DFT results

HISS gives cubic indium gallium selenide (InGa₃Se₄) (space group Pm-3m, cubic) (remark: doubtful) an excess enthalpy over a mechanical mixture of Fm-3m InSe and Fm-3m GaSe of 11.21 meV per atom. RPA@r2SCAN gives tetragonal indium gallium selenide (InGaSe₂) (space group P4/mmm, tetragonal) an excess enthalpy over a mechanical mixture of Fm-3m InSe and Fm-3m GaSe of 25.23 meV per atom.